According to r2SCAN, a Cr-for-Si substitution (CrSi) in zinc-blende GeSi (ordered host lattice, charge-neutral defect, N↑ − N↓ = 2) has a d(Cr–Ge) for the 4 closest Ge atoms of 2.45 Å and a stretching force constant between chromium and each of its 4 nearest germanium atoms of 6.9 eV/Å².